Compound & Symmetry & Functional & Result \\
\hline
tetragonal calcium tin selenide CaSnSe2 & No. 123 & r²SCAN+rVV10 & imaginary part of the interband dielectric function at 3 eV 8.4; imaginary part of the interband dielectric function at 5 eV 7.7 \\
monoclinic Ba-Pd-Zn compound Ba3Pd4Zn2 & No. 12 & r2SCAN meta-GGA & imaginary part of the interband dielectric function at 3 eV 9.3; imaginary part of the interband dielectric function at 5 eV 3.5 \\
ZrCu4Zn5 & P4/mmm & r2SCAN meta-GGA & imaginary part of the interband dielectric function at 3 eV 11; imaginary part of the interband dielectric function at 5 eV 6.5 \\
tetragonal lanthanum vanadium silver nitride La2VAgN & No. 123 & r2SCAN meta-GGA & imaginary part of the interband dielectric function at 0.5 eV 26; imaginary part of the interband dielectric function at 0.75 eV 25; imaginary part of the interband dielectric function at 1 eV 23; imaginary part of the interband dielectric function at 1.25 eV 21; imaginary part of the interband dielectric function at 1.5 eV 19; imaginary part of the interband dielectric function at 2 eV 17 \\
hexagonal barium zinc germanide Ba2ZnGe3 & No. 194 & r2SCAN meta-GGA & imaginary part of the interband dielectric function at 3 eV 17; imaginary part of the interband dielectric function at 5 eV 6.5 \\
YCo4Zn & F-43m & r2SCAN meta-GGA & imaginary part of the interband dielectric function at 3 eV 11; imaginary part of the interband dielectric function at 5 eV 8.1 \\
monoclinic La-Pd-Cu-Al compound La2PdCu6Al3 & No. 10 & r2SCAN meta-GGA & imaginary part of the interband dielectric function at 3 eV 11; imaginary part of the interband dielectric function at 5 eV 8.0 \\
tetragonal Ca-Rh-In-Ga compound Ca2Rh4InGa3 & No. 115 & r2SCAN meta-GGA & imaginary part of the interband dielectric function at 0.5 eV 105; imaginary part of the interband dielectric function at 0.75 eV 57; imaginary part of the interband dielectric function at 1 eV 40; imaginary part of the interband dielectric function at 1.25 eV 28; imaginary part of the interband dielectric function at 1.5 eV 24; imaginary part of the interband dielectric function at 2 eV 16 \\
ScNi2Ge3 & I4/mmm & r2SCAN meta-GGA & imaginary part of the interband dielectric function at 3 eV 14; imaginary part of the interband dielectric function at 5 eV 10 \\
hexagonal cesium carbide CsC6 & No. 194 & r2SCAN meta-GGA & imaginary part of the interband dielectric function at 0.5 eV 1.9; imaginary part of the interband dielectric function at 0.75 eV 1.6; imaginary part of the interband dielectric function at 1 eV 1.5; imaginary part of the interband dielectric function at 1.25 eV 1.1; imaginary part of the interband dielectric function at 1.5 eV 0.60; imaginary part of the interband dielectric function at 2 eV 0.24 \\
monoclinic Mg-Ni-Ir compound Mg8Ni2Ir & No. 12 & r2SCAN meta-GGA & imaginary part of the interband dielectric function at 0.5 eV 89; imaginary part of the interband dielectric function at 0.75 eV 60; imaginary part of the interband dielectric function at 1 eV 33; imaginary part of the interband dielectric function at 1.25 eV 22; imaginary part of the interband dielectric function at 1.5 eV 22; imaginary part of the interband dielectric function at 2 eV 17 \\
tetragonal Ca-Sc-Ru compound CaSc3Ru2 & No. 123 & r2SCAN meta-GGA & imaginary part of the interband dielectric function at 3 eV 9.8; imaginary part of the interband dielectric function at 5 eV 8.7 \\
monoclinic La2C2Bi & No. 15 & r2SCAN meta-GGA & imaginary part of the interband dielectric function at 3 eV 8.2; imaginary part of the interband dielectric function at 5 eV 6.0 \\
monoclinic Ca-Au-Zn-In compound Ca2Au2ZnIn3 & No. 8 & r2SCAN meta-GGA & imaginary part of the interband dielectric function at 0.5 eV 39; imaginary part of the interband dielectric function at 0.75 eV 38; imaginary part of the interband dielectric function at 1 eV 32; imaginary part of the interband dielectric function at 1.25 eV 27; imaginary part of the interband dielectric function at 1.5 eV 24; imaginary part of the interband dielectric function at 2 eV 20 \\
tetragonal erbium zirconium antimonide ErZrSb & No. 139 & r2SCAN meta-GGA & imaginary part of the interband dielectric function at 3 eV 12; imaginary part of the interband dielectric function at 5 eV 10 \\
orthorhombic yttrium scandium boride Y2ScB6 & No. 55 & r2SCAN meta-GGA & imaginary part of the interband dielectric function at 0.5 eV 37; imaginary part of the interband dielectric function at 0.75 eV 23; imaginary part of the interband dielectric function at 1 eV 14; imaginary part of the interband dielectric function at 1.25 eV 12; imaginary part of the interband dielectric function at 1.5 eV 13; imaginary part of the interband dielectric function at 2 eV 13 \\
orthorhombic La-Ag-Ga compound LaAg2Ga & No. 38 & r2SCAN meta-GGA & imaginary part of the interband dielectric function at 0.5 eV 81; imaginary part of the interband dielectric function at 0.75 eV 55; imaginary part of the interband dielectric function at 1 eV 41; imaginary part of the interband dielectric function at 1.25 eV 34; imaginary part of the interband dielectric function at 1.5 eV 24; imaginary part of the interband dielectric function at 2 eV 21 \\
orthorhombic Nb-Ni-Pd compound NbNi2Pd3 & No. 65 & r2SCAN meta-GGA & imaginary part of the interband dielectric function at 3 eV 20; imaginary part of the interband dielectric function at 5 eV 7.8 \\
orthorhombic La3Ge3Si2 & No. 63 & r2SCAN meta-GGA & imaginary part of the interband dielectric function at 3 eV 13; imaginary part of the interband dielectric function at 5 eV 8.4 \\
tetragonal scandium iridium silver carbide Sc2IrAgC & No. 123 & r2SCAN meta-GGA & imaginary part of the interband dielectric function at 3 eV 8.4; imaginary part of the interband dielectric function at 5 eV 7.8 \\
Sc2ZrNiAg2Al3 & Amm2 & r2SCAN meta-GGA & imaginary part of the interband dielectric function at 3 eV 12; imaginary part of the interband dielectric function at 5 eV 8.5 \\
rhombohedral yttrium nickel telluride Y2NiTe & No. 160 & r²SCAN+rVV10 & imaginary part of the interband dielectric function at 3 eV 10; imaginary part of the interband dielectric function at 5 eV 7.4 \\
tetragonal Zr-Pd-Sn compound Zr4PdSn & No. 124 & r2SCAN meta-GGA & imaginary part of the interband dielectric function at 0.5 eV 74; imaginary part of the interband dielectric function at 0.75 eV 56; imaginary part of the interband dielectric function at 1 eV 42; imaginary part of the interband dielectric function at 1.25 eV 28; imaginary part of the interband dielectric function at 1.5 eV 24; imaginary part of the interband dielectric function at 2 eV 19 \\
monoclinic Ru-Pt compound Ru3Pt2 & No. 12 & r2SCAN meta-GGA & imaginary part of the interband dielectric function at 3 eV 20; imaginary part of the interband dielectric function at 5 eV 5.1 \\
CoRh2Ga8 & C2/m & r2SCAN meta-GGA & imaginary part of the interband dielectric function at 0.5 eV 50; imaginary part of the interband dielectric function at 0.75 eV 38; imaginary part of the interband dielectric function at 1 eV 28; imaginary part of the interband dielectric function at 1.25 eV 20; imaginary part of the interband dielectric function at 1.5 eV 16; imaginary part of the interband dielectric function at 2 eV 19 \\
tetragonal Zr-Pd-Au compound ZrPd9Au2 & No. 123 & r2SCAN meta-GGA & imaginary part of the interband dielectric function at 0.5 eV 91; imaginary part of the interband dielectric function at 0.75 eV 64; imaginary part of the interband dielectric function at 1 eV 52; imaginary part of the interband dielectric function at 1.25 eV 35; imaginary part of the interband dielectric function at 1.5 eV 27; imaginary part of the interband dielectric function at 2 eV 19 \\
triclinic bismuth palladium oxide BiPd2O4 & No. 2 & r2SCAN meta-GGA & imaginary part of the interband dielectric function at 3 eV 6.1; imaginary part of the interband dielectric function at 5 eV 9.0 \\
orthorhombic Sr-La-Au compound SrLaAu3 & No. 63 & r2SCAN meta-GGA & imaginary part of the interband dielectric function at 3 eV 6.7; imaginary part of the interband dielectric function at 5 eV 6.0 \\
tetragonal In-Ga-Sn compound InGa2Sn2 & No. 139 & r2SCAN meta-GGA & imaginary part of the interband dielectric function at 0.5 eV 50; imaginary part of the interband dielectric function at 0.75 eV 80; imaginary part of the interband dielectric function at 1 eV 53; imaginary part of the interband dielectric function at 1.25 eV 51; imaginary part of the interband dielectric function at 1.5 eV 39; imaginary part of the interband dielectric function at 2 eV 43 \\
rhombohedral Ir3La8PTe4 & No. 166 & r²SCAN+rVV10 & imaginary part of the interband dielectric function at 3 eV 15; imaginary part of the interband dielectric function at 5 eV 9.7 \\
Hf2Ni2Sn & P42/mnm & r2SCAN meta-GGA & imaginary part of the interband dielectric function at 3 eV 17; imaginary part of the interband dielectric function at 5 eV 10 \\
orthorhombic Ba-Pd-Au compound Ba2PdAu3 & No. 25 & r2SCAN meta-GGA & imaginary part of the interband dielectric function at 3 eV 9.7; imaginary part of the interband dielectric function at 5 eV 5.1 \\